Calculated properties

Calculations on Cu4CaSrO6 in Pmm2, No. 25 with DFT-LDA (remark: doubtful: it includes the strain energy of another functional's geometry) yield an enthalpy of formation of -1.6 eV per atom.
With HISS, we obtain for Al2Ir2Mn3Ti in P-4m2, No. 115 a density of states within about 0.4 eV of the Fermi energy of 0.239 states/eV per atom, a spin polarisation near the Fermi level of 50.57 % and a maximum site-projected spin moment of 4.200 Bohr magnetons.
Calculations on the (100) surface of Cs2NbSeCl5 in I4mm (7.3 Å film) with GAM yield a CBM depth below vacuum of 4.4 eV.
Calculations on In8N3Sb5 in Cm with DFT (PBEsol) yield a density of states within about 0.4 eV of the Fermi energy of 0.250 states/eV per atom.
With r2SCAN meta-GGA, we obtain for the point defect P_{S} in Ti2N2S in P6_3/mmc, No. 194 (1/6 substitution) a density of states within about 0.4 eV of the Fermi energy of 0.146 states/eV per atom.
Calculations on the point defect Se_{Te} (6-fold site) in potassium tritelluride in Pnma, No. 62 (1/24 substitution) with r2SCAN+D3(BJ) yield an energy of substitution of 0.0 eV.
Calculations on the point defect Li_{i}^0 in ordered In0.25Al0.75As in I2_12_12_1, No. 24 (32-atom supercell, elemental reference states) with HSE06 hybrid DFT (remark: doubtful: it includes the strain energy of another functional's geometry) yield a formation energy E_f of 0.6 eV.
With DFT (PBEsol), we obtain for a (101) film of BaRu2As2 (about 8 Å thick (on the ordered crystal's own axes), with Bi for the outermost As) a mean nearest-neighbour distance of 2.617 angstrom, a z_max − z_min of the atomic positions of 7.609 angstrom and a distance from a substituted site to the nearest host atom in the film of 2.641 angstrom.
Calculations on AlCu14Au in Amm2, No. 38 with r2SCAN meta-GGA yield an a of 8.388 angstrom, a unit cell dimension b of 5.140 angstrom and a c lattice constant of 8.940 angstrom.
Calculations on Ba2H2BrCl3 in Pm with r2SCAN meta-GGA (remark: doubtful) yield an electron effective mass m* of 0.62 m_e.
With r2SCAN meta-GGA, we obtain for a (100) thin film of CuHfSc (thickness ≈ 8 Å, Au substituted for the outermost Cu) a magnetic moment of 0.1 μB/atom.
With DFT-LDA, we obtain for Sn3Al3Zn6Zr4 in Fmmm, No. 69 (remark: doubtful: it includes the strain energy of another functional's geometry) an enthalpy of formation of -0.4 eV per atom.
Calculations on Zn2AuPd8(001) surface in C2/m, No. 12 (film 5.9 angstroms in thickness) with HSE06 hybrid DFT yield a vacuum work function of 4.7 eV.
Calculations on Zn3Hf5(110) surface in P4/mmm, No. 123 (film 4.5 angstroms in thickness) with MACE-MPA-0 (machine-learned potential) yield a surface formation energy of 1.5 J m-2.
With r2SCAN meta-GGA, we obtain for AuCuRb2Cl6(100) surface in I4/mmm, No. 139 (film 10.5 angstroms in thickness) a surface formation energy of 0.2 J m-2.
Calculations on the point defect v_{Se}^0 (site 1 of 3) in Ti5Se8 in C2/m, No. 12 (26-atom supercell) with r2SCAN meta-GGA yield a density of states within about 0.4 eV of the Fermi energy of 0.755 states/eV per atom.
With HSE06 hybrid DFT, we obtain for Ta4SrBa4O15 in P-3m1, No. 164 (remark: doubtful: the cell and its end members may not have kept one structure) a ΔH_mix relative to Ba5Ta4O15 (P-3m1) and Sr5Ta4O15 (P-3m1) of -1.344 meV atom⁻¹.
Calculations on Se substituting for Cl in Cs2NaYCl6 in Fm-3m (1 in 24) with TASK yield a total spin magnetic moment of the cell of 0.997 Bohr magnetons and a maximum site-projected spin moment of 0.536 Bohr magnetons.
With DFT-LDA, we obtain for Au8In in C2/m (remark: doubtful: it includes the strain energy of another functional's geometry) an enthalpy of formation of -0.1 eV per atom.
Calculations on ordered Ga0.4Al0.6(10-11) surface in R-3m, No. 166 (film 5.0 angstroms in thickness) with HISS yield a calculated E_gap of 0.0 eV.
Calculations on the point defect W_{Ge} in stannite copper zinc germanium sulfide in I-42m, No. 121 (1/4 substitution) with HSE06 hybrid DFT (remark: doubtful: differences from other cells or methods may come from unequal k-meshes, smearings or other settings) yield a maximum site-projected spin moment of 1.164 Bohr magnetons.
With PET-MAD-S 1.6 (machine-learned potential), we obtain for the point defect S_{As} (site 2 of 5) in Al3In4P2As5 in P1, No. 1 (1/10 substitution) an energy of substitution of -0.6 eV.
Calculations on Zn4Pt5W(110) surface in P4/mmm, No. 123 (film 7.9 angstroms in thickness) with DFT (PBEsol) yield a vacuum work function of 4.9 eV.
With DFT-LDA, we obtain for the point defect v_{Cd}^0 in cadmium tin arsenide in P-4m2, No. 115 (32-atom supercell, elemental reference states) (remark: doubtful) a formation energy E_f of 1.6 eV.
Calculations on Fe2AlGe in P4/mmm with HSE06 hybrid DFT yield a density of states within about 0.4 eV of the Fermi energy of 0.298 states/eV per atom, a spin polarisation near the Fermi level of -66.97 % and a maximum site-projected spin moment of 0.463 Bohr magnetons.
Calculations on ZnCdMnNbO6 in P1 with MACE-MPA-0 (machine-learned potential) yield a bulk modulus B of 131 GPa.
Calculations on the point defect v_{Bi}^0 in BiLaTe in Pnma, No. 62 (24-atom supercell, elemental reference states) with r2SCAN meta-GGA yield a formation energy E_f of 1.4 eV.
Calculations on the point defect v_{In}^0 in SnIn2Te in I-42d, No. 122 (32-atom supercell, elemental reference states) with PET-OMat-S (machine-learned potential) yield a formation energy E_f of 1.3 eV.
With HSE06 hybrid DFT, we obtain for erbium oxyselenide in P-3m1, No. 164 (remark: doubtful: the run may have ended in a false, metastable or unconverged electronic or spin state) a calculated E_gap of 0.0 eV.
Calculations on the point defect Sn_{Al} (site 2 of 3) in Al8AgY2 in Cmmm, No. 65 (1/24 substitution) with PET-OMAD-S (machine-learned potential) yield an energy of substitution of 0.0 eV.
With r2SCAN meta-GGA, we obtain for the (001) surface of RhSb in Pnma (9.5 Å film) a density of states within about 0.2 eV of the Fermi energy of 0.394 states/eV per atom.
With HSE06 hybrid DFT, we obtain for a neutral Ge vacancy in YLuGe2O7 in C2 (33-atom cell) a calculated max. energy gap near E_F of 1.757 eV, a calculated energy separation between the highest filled and lowest empty states of 1.744 eV, a total spin magnetic moment of the cell of 4 Bohr magnetons and a maximum site-projected spin moment of 1.042 Bohr magnetons.